Simulation summary

When NbOS (No. 65) (P = 3 GPa) is calculated with DFT (PBE), the volume is 15 Å³/atom.
When Pt2Ir2GeSi3 (No. 6) is calculated with revPBE, the density of states within about 0.2 eV of the Fermi level is 0.149 states/eV per atom.
When TmV4Co4Ni4 (No. 139) is calculated with DFT (PBE), the volume is 13 Å³/atom.
When CdZnNbVO7 (No. 1) (-3% equibiaxial strain in (001)) is calculated with DFT (PBE), the energy relative to the unstrained cell is 11.98 meV/atom and the mean in-plane stress, positive in tension is -4.412 GPa.